- CoNi2Zn4 (#139): r2SCAN formation energy -0.10 eV/atom
- K2TlAsF6 (#1): r2SCAN electrons per atom (filled shells, K 3p) 6.0, band centre from the valence band top (filled shells, K 3p) -11.67 eV, electrons per atom (filled shells, Tl 6s) 1.8, band centre from the valence band top (filled shells, Tl 6s) -2.59 eV, electrons per atom (filled shells, Tl 6p) 0.5, band centre from the valence band top (filled shells, Tl 6p) -2.53 eV
- MnIrZnGa (#216), 193Ir Mössbauer effect: r2SCAN isomer shift against Ir metal (Ir) -0.23 mm/s, quadrupole splitting (Ir) 0.00 mm/s
- La2MgAg3 (#164): r2SCAN width of hyperbolic range 0.00 eV, mean interband ε2 from 800 to 2500 nm 37